{"compound": "HI3", "space_group": "P2_1/m", "system": "P = 3 GPa", "method": "rev-vdW-DF2", "volume [Å³ per atom]": 29.6}
{"compound": "Ti2MnFeIr2Al2", "space_group": "P-4m2", "method": "DFT (r2SCAN)", "volume [Å³ per atom]": 13.3}